Simulation summary

formula  case  functional  remark  transition level above valence band of β-Ga2O3 (+1/0) [eV]
C on O's site near the interface of amorphous Al2O3 on β-Ga2O3(-201)  0.8 Å into the β-Ga2O3 from interface 1  r2SCAN  one site in one model; a metastable level in HSE06; the same calculation in HSE06 missed its lab check  1.05